GaInO4Zn (R3m), point defect W_Ga, ordered host, 1×10²⁰ defects per cm³ in charge state +3, excluding free-carrier scattering / HSE06 (partly with r2SCAN force constants) + T-matrix and Boltzmann transport (remark: the same calculation in r2SCAN missed its lab check on dopants that give free carriers; the defect's scattering is probably a little low; the real, disordered material conducts heat much less well) / κL (⊥ c, 300 K): 19.0 W/m-K / lattice contribution to the thermal conductivity in the c direction at 300 K: 15.5 W/m-K
α-quartz SiO2 (P3221), C on Si's site next to N on O's site, charge 0, spin 1/2, about C1 symmetry, nucleus: C with 3 O at 1.39 Å and 1 N at 1.43 Å, part of the defect, 1.43 Å from the atom with the most spin / r2SCAN on HSE06 geometries / integrated spin magnetization in the atom's Voronoi volume: -0.011 electrons